{"compound": "4H-SiC", "space_group": "#186", "system": "Cl–Ti complex (Cl_C–Ti_Si), 4H polytype, charge +2, spin 1/2, on the quasi-cubic site of C and the quasi-cubic site of Si, about Cs symmetry, nucleus: C with 3 Si at 1.82 to 1.85 Å and 1 Ti at 2.03 Å, 2.03 Å from the atom with the most spin, mean of 2 alike", "method": "DD-PBE0 on HSE06 geometries", "¹³C Fermi contact term a [MHz]": -7.82, "anisotropic ¹³C HFC A_aniso (A∥ = A_iso + 2A_aniso) [MHz]": 2.68, "Voronoi atomic spin population ρ [electrons]": 0.029}